{"formula": "clinocervantite (antimony tetroxide)", "case": "-3% uniaxial strain along [100]", "xc": "PET-OMAD-S+D3(BJ) (machine-learned potential)", "remark": "without LO-TO splitting", "ω_max(Γ) [cm^-1]": 764}
{"formula": "10H-silicon carbide", "sg": "P3m1", "case": "-1.2% uniaxial strain along [0001]", "xc": "GFN1-xTB (tight binding)", "strain energy E_s [meV/atom]": 2.205, "tension-positive uniaxial stress [GPa]": -5.212}
{"formula": "LiAgGa2S4", "sg": "I-42m", "case": "+1.2% biaxial strain in the (001) plane", "xc": "HSE06@PBE", "calculated minimum direct band gap [eV]": 2.502}
{"formula": "MgZn7O8", "sg": "Pm", "xc": "PBEsol", "ΔH_f [eV/atom]": -1.64}